Calculated properties

* the gas-phase reaction Si(NH2)(OMe)3 → Si(OMe)3 + NH2: CCSD(T)//PBE0-D3(BJ) (remark: not checked against measurements) enthalpy of bond dissociation at 298 K 482.2 kJ/mol
* monoclinic HfO2 in P21/c, N on O's site next to Ti on Hf's site, charge +3, at a 3-fold site of O, C1 symmetry, local vibrational mode: the only one: PBEsol at r2SCAN's lattice (remark: its lab check passed, but had no case like this; the structure may be metastable in r2SCAN) harmonic frequency 924 cm^-1
* intermediate in the aqueous cleavage of the Ge-Ge bond of GeH2(OH)-GeH3 (a cluster model of germanium) by HF2⁻, 3 further explicit waters, etchant at 1 mol/L, direct path with no adduct; at this point: with the bond broken and a new group on the center: ωB97M-V/SMD//B3LYP-D4 Wiberg bond index (WBI) for the Ge-Ge bond to the departing group 0.04, intrinsic atomic orbital partial charge on the central germanium atom 1.23 e, q_IAO(leaving Ge) -0.38 e, Wiberg bond index of the newly formed Ge–F bond 0.59
* amorphous multicomponent oxide with In, Ga and Zn cations in a mole ratio of 2:1:2, O atom (neighbours Ga at 1.82 Å (which has 5 O), Zn at 1.87 Å (4 O), Zn at 1.95 Å (5 O)), defect-free, melt-quenched sample 2: r2SCAN ΔSCF (remark: not checked against measurements; a learned potential made the glass) ΔBE(O 1s) relative to the O mean in the defect-free film -0.16 eV
* gaseous Si(NiPr2)⁻, triplet, anion of: (diisopropylamido)silicon: B2GP-PLYP-D3(BJ)//ωB97X-D3(BJ) (remark: the singlet is spin-contaminated, so the true gap may differ much; a ground state's spin is unsure; more diffuse functions might bind the anion more) electronic energy of the singlet state with respect to the triplet state 0.06 eV
* clean (110) surface of molybdenum, MoCl5 adsorbed on a full inhibitor layer of HCOOH (bound by HCOOH → CHO2* + ½ H2; 7.2 per nm²), 1.54 nm² supercell: transition-state theory on optB88-vdW//r2SCAN+rVV10 (remark: not checked against measurements; each molecule is taken to wait as the bound ion; the adsorbed precursor is ionized, so this holds only at about one per cell; with estimated vibrations) Arrhenius parameter E_a of molecular desorption at 400 °C 1.47 eV, log10 of the molecular desorption rate constant in s⁻¹ at 250 °C 2.6, log10 of the molecular desorption rate constant in s⁻¹ at 400 °C 5.8, log10 of the molecular desorption rate constant in s⁻¹ at 550 °C 7.8
* clean (111) surface of copper, reaction Hf(NMe2)4 → C8H23HfN4* + H* (by C-H scission; Hf(NMe2)4 = tetrakis(dimethylamido)hafnium) at a full inhibitor layer of HCOOH (bound by HCOOH → CHO2* + ½ H2; 6.7 per nm²), 1.48 nm² supercell: r2SCAN+rVV10 (remark: an unconfirmed saddle; the inhibitors move aside, over an unknown barrier) atoms-in-molecules (AIM) charge of the reacting C atom at the transition state 0.54 e, atoms-in-molecules (AIM) charge of the reacting H atom at the transition state -0.11 e
* ZnInGaO4 in R3m, N on O's site, ordered model, (3 Ga + 1 Zn)-coordinated O site, charge -1, no free-carrier scattering, 1e20 defects/cm³, averaged over directions: HSE06 (partly with r2SCAN force constants) + T-matrix and Boltzmann transport (remark: the same calculation in r2SCAN missed its lab check on dopants that give free carriers; the real, disordered material conducts heat much less well) lattice thermal conductivity at 300 K with defect scattering from the mass difference only 25.4 W m-1 K-1
* bilayer H-MoTe2 at 0° twist with one layer sliding from the AbA BcB to the AbA CaC configuration, atomic planes listed from the bottom, A/B/C for anions and a/b/c for cations: optB86b-vdW (remark: not checked against measurements) a (fixed at the monolayer value) 3.518 Å, change in the electrostatic potential rise from the vacuum below to the vacuum above 113.2 mV, 2D switchable OOP polarization (half the absolute change in dipole moment per area) 0.501 pC/m, 2D elastic tensor component C11 of one layer 89.4 N/m, 2D elastic tensor component C12 of one layer 19.7 N/m
* Al-P co-doped m-Hf0.5Zr0.5O2 (P21/c), 9.38 cat% Al and 9.38 cat% P, zero pressure, one Hf13Zr13Al3P3O64 SQS: r2SCAN+rVV10 (remark: not checked against measurements) bulk modulus (Voigt–Reuss–Hill average) 181 GPa, G_H 76 GPa
* OH-for-Se substitution in a free-standing octahedral (1T) HfSe2 monolayer: dielectric-dependent range-separated hybrid r2SCAN (remark: a shallow level, mostly set by the cell's size; depends on the cell's size; one charge is never the lowest in HSE06 (negative U); such values missed their lab check) donor level (+/0) above E_v 1.51 eV, donor level (+/0) below E_c 0.55 eV, vacuum-referenced (+1/0) charge transition level -4.98 eV
* CsCl-type LuPd: r2SCAN meta-GGA lattice parameter along the a axis 3.416 Å [experiment: a = 3.415 Å (CsCl type)]
* AlCl3 adsorbed on Si0.5Ge0.5(100)-(2×1), with one Cl on each dimer atom, coverage 0.82 per nm², intact: HSE06-D3//r2SCAN+rVV10 (remark: not checked against measurements; one random arrangement of the alloy; counts from the monomer, though the vapour can be largely dimers) energy of adsorption, negative when adsorption is favorable -0.70 eV
* isolated Cr⁰–Au⁰ atom pair, state: lowest found, energy reference: free atoms: scalar-relativistic Hartree-Fock (remark: not checked against measurements) pair interaction energy at an interatomic distance of 2.2 Å 0.409 eV
* amorphous SiO2, reaction Si-O + H2S → Si-SH + H-O of one molecule with one Si-O bond, at one 1.64 Å bond picked for a low transition state, with the attacked Si bonded to 4 O, and the leaving O to 2 Si at an angle of 128° to the bond: rev-vdW-DF2 on r2SCAN+rVV10 geometries (remark: not checked against measurements; a learned potential made the glass) pre-reactive complex energy relative to the separated reactants (free molecule and empty glass) -0.31 eV
* Ru(CO) on CO-precovered Ru(0001) (9.8 CO/nm²), surface cell area 1.02 nm²: rev-vdW-DF2 (remark: an adsorbed state may be short-lived) sum of net atomic Bader charges over the adsorbate 0.10 e, work function change upon adsorption, ΔΦ -0.24 eV, largest harmonic frequency of the adsorbed species 1819 cm^-1
* clean Si(100) surface with the p(2×2) buckled-dimer reconstruction, one impact of a neutral 50 eV Ar atom, incident at 75° from the normal, on a line that passes 1.56 Å from Si at the top and 1.55 Å from Si 0.7 Å below the top, slab at 0 K: r2SCAN molecular dynamics (remark: not checked against measurements; one trajectory, not a mean) final translational energy E_f of scattered Ar 43.87 eV, energy ratio E_1/E_0 of the scattered Ar projectile 87.7 %, angle of reflection θ_r of Ar relative to the normal 77 °, angle between the incident and final velocities of the scattered Ar 29 °
* H-covered Ge(100)-p(2×1) with all dimers doubly occupied (one H per dimer Ge), Si atom (in C3H9Si; bonded to 3 C, and to Ge of the surface) of the adsorbed product of the step Ge-H* + SiMe3(NMe2) → Ge-SiMe3* + HNMe2, areal coverage of 0.78 per square nanometer: r2SCAN on r2SCAN+rVV10 geometries (remark: the product may have lower forms) ground-state Bader charge of Si 2.37 e, final-state Bader charge of Si, including the core-hole charge 1.24 e, change in adsorbate Bader electron population from the ground state to the core-hole state (overestimates electron transfer) 0.79
* antipolar orthorhombic (Pbca) ZrO2 doped with 12.5 cat.% Sn, zero pressure, one Zr28Sn4O64 SQS: r2SCAN+rVV10 volume/cation 33.52 Å3
* wurtzite-structure AlN with 33.3% of its cation sites occupied by Lu, (0001) film, in-plane biaxial strain -1%, a single quasi-random Al32Lu16N48 configuration: r2SCAN+rVV10 (remark: not checked against measurements) clamped static relative permittivity perpendicular to the c axis 9.18, static dielectric constant along c at fixed strain 11.57
* H2Se on TiN(111) with surface NH groups at full coverage in the next nitrogen lattice positions, intact molecule, surface coverage 1.08 nm^-2: vdW-DF2 (remark: not checked against measurements; an idealized termination) energy of adsorption, negative when adsorption is favorable -0.22 eV
* Au in Fm-3m, free-standing 0.62 nm thick (100) film, 3 atomic layers: RPBE on rescaled r2SCAN geometries (remark: not checked against measurements) energy per atom relative to the bulk crystal at 0 K 0.248 eV/atom, effective surface energy γ_eff at 0 K (excess energy per nominal area) 0.68 J/m2
* wurtzite GaN in P6_3mc, Pd_Ga, total magnetic moment 2 μB for q = -1 and 1 μB for q = -2: HISS (remark: this method missed its lab check) double acceptor level (-/2-) above E_v 3.30 eV, double acceptor level (-/2-) below E_c 0.76 eV
* a-BN with sp² hybridization, reaction B-N + H2 → B-H + H-N of one molecule with one B-N bond, final state of the reaction at one typical site: 1.46 Å bond, attacked B with 3 N neighbors, leaving N with 3 B neighbors, angles to the bond 119° and 129°: r2SCAN+rVV10 (remark: the glass is a bond-switching model; the attacked bond doesn't fully break) B–N distance (attacked atom to leaving atom) 1.68 Å, B···H separation of the attacked centre and the guest molecule's attacking atom 1.23 Å, attacking hydrogen–transferred hydrogen separation 2.14 Å, N(leaving)–H(transferred) distance 1.03 Å
* amorphous Ta2O5 with 4.7 OH per nm², reaction O-H* + MoO2Cl2 → O-MoO2Cl* + HCl at a full inhibitor layer of butylphosphonic acid (bound by BuPO3H2 + OH* → PC4H10O3* + H2O; 4.7 per nm²), less one molecule per cell,, 1.27 nm² cell: ωB97M-V//r2SCAN+rVV10 (remark: not checked against measurements; one patch of a glass that a learned potential made; the reference layer relaxed to a lower form; the slab has a lower form) E_TS relative to the separated reactants 0.76 eV, activation barrier relative to the adsorbed state 2.06 eV, transition-state energy difference between the inhibited and uninhibited surfaces (inhibited − uninhibited, each at its best site) 1.88 eV, ΔE_r for forming the adsorbed products from the non-interacting reactants -0.22 eV, overall reaction energy, separated reactants to separated products -0.02 eV
* shorted metal-ferroelectric-metal structure of Pca2_1 Hf0.5Zr0.5O2(001) with Mo(110) as top and bottom electrodes, 8 cation planes thick, ordered alloy, bcc Mo strained to fit the film, abrupt single-domain model, polarization counted from cubic fluorite, polarized from bottom to top, with one O vacancy between cation planes 7 and 8 from the bottom, on a site that is fourfold in the bulk, one per 79 Å², neutral cell, planes counted from the interface that the polarization points away from: r2SCAN+rVV10 (remark: not checked against measurements) mean cation Bader charge q_Bader in cation plane 1 2.45 e, mean cation Bader charge q_Bader in cation plane 2 2.67 e, mean cation Bader charge q_Bader in cation plane 3 2.67 e, mean cation Bader charge q_Bader in cation plane 4 2.67 e, mean cation Bader charge q_Bader in cation plane 5 2.67 e, mean cation Bader charge q_Bader in cation plane 6 2.67 e
* amorphous HfO2 between TiN(001) electrodes, mean line of the regular Ti atoms inside the electrode in a stack: r2SCAN ΔSCF (remark: one small model of the interface; the stack has a lower, rebuilt form) titanium 2p3/2 photoelectron binding energy E_b below the Fermi level, calibrated to one experimental reference line 455.18 eV
* gas-phase dissociative ionization e⁻ + c-C4H8 → C4H7 (SMILES [CH]1CCC1) + H⁺ + 2 e⁻, parent molecule: cyclobutane: r2SCAN-D4//ωB97X-D3(BJ) 0 K thermochemical limit for the reaction 17.56 eV
* Hf2SnC MAX phase in P63/mmc, r2SCAN structure: r2SCAN + SOC + Boltzmann transport with a constant mean free path (remark: not checked against measurements) three-axis average of the transverse orbital MR at a field-mean free path product of 100 T nm 1.6 %, three-axis average of the transverse orbital MR at a field-mean free path product of 1000 T nm 46 %, orbital Δρ/ρ (B ∥ I, three-axis average, Bℓ = 100 T nm) 0.23 %, orbital Δρ/ρ (B ∥ I, three-axis average, Bℓ = 1000 T nm) 5.5 %
* the reaction BHCl2* → BCl2* + H* on Ni(111): rev-vdW-DF2 breaking B-H bond distance at the TS 1.75 Å, modulus of the imaginary harmonic frequency of the transition structure on a rigid slab 633 cm^-1, net atomic Bader charges summed over the adsorbate in the transition state -0.30 e, ZPE difference between transition state and initial state -0.10 eV
* bare NiAl(110), surface Ni atom (bonded to 6 Al and 4 Ni, and to Cl of the adsorbate; 0.2 Å below the adsorbate-free surface's top heavy atom; one of 2 alike) beside reacted MoOCl4 (split into Cl3MoO (on Al and Ni) and Cl (on Al and Ni)), coverage 1.08 per nm²: r2SCAN ΔSCF on r2SCAN+rVV10 geometries (remark: its lab check passed, but had no case like this; other products may be lower) binding energy of the Ni 2p3/2 photoemission line (zero at the Fermi level, calibrated using one measured line) 852.44 eV, binding energy offset of the nickel 2p3/2 photoemission peak from the substrate's own peak -0.44 eV, initial-state term of ΔE_B(Ni 2p3/2) relative to the substrate line -0.53 eV, ΔBE_final(Ni 2p3/2) vs. substrate peak 0.09 eV
* an adlayer of CHC on Si-terminated NiSi2(111), 1.15 nm² cell: rev-vdW-DF2 (remark: not checked against measurements; the surface itself rearranges; lies above a mixture of thinner and denser layers in rev-vdW-DF2) average formation energy per adsorbate at a coverage of 2.6 nm⁻², relative to gas-phase CH4 and H2 3.56 eV, average formation energy per adsorbate at a coverage of 3.5 nm⁻², relative to gas-phase CH4 and H2 3.54 eV, average formation energy per adsorbate at a coverage of 9.5 nm⁻², relative to gas-phase CH4 and H2 3.78 eV